Calculated properties

When monoclinic La$_4$Sb$_2$N$_2$Se (space group No. 12) is calculated with r2SCAN+rVV10, the CIELAB lightness is 63, the CIELAB red-green coordinate a* is -1, the CIE 1976 b* coordinate is -4 and the C* is 4.

We ran r²SCAN on ErFe₆Ge₆ (space group P6/mmm) and found that its CIELAB lightness is 76, its CIELAB red-green coordinate a* is -1, its CIE 1976 b* coordinate is 4 and its C* is 4.

When rhombohedral MgHf$_2$ZrIr$_4$ (space group No. 166) is calculated with r²SCAN, the CIELAB lightness is 69, the CIELAB red-green coordinate a* is 7, the CIE 1976 b* coordinate is 2 and the C* is 7.

When Cu5ZnGa2 (space group I4/mmm) is calculated with r²SCAN, the CIELAB lightness is 84, the CIELAB red-green coordinate a* is 0.00, the CIE 1976 b* coordinate is 0.00 and the C* is 0.00.

When tetragonal BaSr$_2$SnN (space group No. 123) is calculated with r2SCAN+rVV10, the CIELAB lightness is 59, the CIELAB red-green coordinate a* is -1, the CIE 1976 b* coordinate is -7 and the C* is 7.

When La5Sn (space group C2/m) is calculated with r²SCAN, the CIELAB lightness is 85, the CIELAB red-green coordinate a* is -1, the CIE 1976 b* coordinate is 3 and the C* is 4.

When Nb2IrSi2 (space group C2/m) is calculated with r²SCAN, the CIELAB lightness is 78, the CIELAB red-green coordinate a* is 1, the CIE 1976 b* coordinate is 1 and the C* is 2.

When Zr2NiSb2 (space group P63/mmc) is calculated with r²SCAN, the CIELAB lightness is 75, the CIELAB red-green coordinate a* is -3, the CIE 1976 b* coordinate is 3 and the C* is 4.

We ran r²SCAN on Y6Ge2PS3 (space group C2/m) and found that its CIELAB lightness is 64, its CIELAB red-green coordinate a* is 2, its CIE 1976 b* coordinate is 2 and its C* is 3.

We ran r²SCAN on monoclinic NaRe$_2$O$_2$F$_6$ (space group No. 12) and found that its CIELAB lightness is 68, its CIELAB red-green coordinate a* is 0.00, its CIE 1976 b* coordinate is -2 and its C* is 2.

When tetragonal La$_5$Pt$_2$As (space group No. 140) is calculated with r²SCAN, the CIELAB lightness is 75, the CIELAB red-green coordinate a* is 7, the CIE 1976 b* coordinate is 17 and the C* is 18.

We ran r²SCAN on hexagonal Zr$_5$AgSn$_3$ (space group No. 193) and found that its CIELAB lightness is 75, its CIELAB red-green coordinate a* is 0.00, its CIE 1976 b* coordinate is 6 and its C* is 6.

When tetragonal Ca$_5$AuZn$_4$ (space group No. 123) is calculated with r²SCAN, the CIELAB lightness is 75, the CIELAB red-green coordinate a* is 0.00, the CIE 1976 b* coordinate is -1 and the C* is 1.

When orthorhombic Mg$_3$Pd$_3$Ga$_2$ (space group No. 63) is calculated with r²SCAN, the CIELAB lightness is 87, the CIELAB red-green coordinate a* is -1, the CIE 1976 b* coordinate is 19 and the C* is 19.

When tetragonal MnGaGe (space group No. 139) is calculated with r²SCAN, the CIELAB lightness is 74, the CIELAB red-green coordinate a* is 3, the CIE 1976 b* coordinate is 0.00 and the C* is 3.

We ran r²SCAN on Zr2InN (space group R-3m) and found that its CIELAB lightness is 80, its CIELAB red-green coordinate a* is 1, its CIE 1976 b* coordinate is 2 and its C* is 2.

We ran r²SCAN on CaY2Ga2 (space group P4/mbm) and found that its CIELAB lightness is 80, its CIELAB red-green coordinate a* is -1, its CIE 1976 b* coordinate is 19 and its C* is 19.

When BaPdAgSn2 (space group P4/nmm) is calculated with r²SCAN, the CIELAB lightness is 82, the CIELAB red-green coordinate a* is -4, the CIE 1976 b* coordinate is 24 and the C* is 24.

When PuMgRuRh (space group F-43m) is calculated with r²SCAN, the CIELAB lightness is 78, the CIELAB red-green coordinate a* is 1, the CIE 1976 b* coordinate is 4 and the C* is 4.

We ran r²SCAN on rhombohedral CaCu$_2$Ga (space group No. 166) and found that its CIELAB lightness is 82, its CIELAB red-green coordinate a* is 8, its CIE 1976 b* coordinate is 13 and its C* is 16.

We ran r²SCAN on tetragonal FePd$_6$Cu (space group No. 123) and found that its CIELAB lightness is 86, its CIELAB red-green coordinate a* is 1, its CIE 1976 b* coordinate is 3 and its C* is 3.

We ran r²SCAN on tetragonal VMoFe$_2$ (space group No. 123) and found that its CIELAB lightness is 77, its CIELAB red-green coordinate a* is 4, its CIE 1976 b* coordinate is 0.00 and its C* is 4.

When orthorhombic NiIrSi$_2$ (space group No. 25) is calculated with r²SCAN, the CIELAB lightness is 75, the CIELAB red-green coordinate a* is -3, the CIE 1976 b* coordinate is 0.00 and the C* is 3.

When Ti2CTe (space group R3m) is calculated with r²SCAN, the CIELAB lightness is 73, the CIELAB red-green coordinate a* is 0.00, the CIE 1976 b* coordinate is 3 and the C* is 3.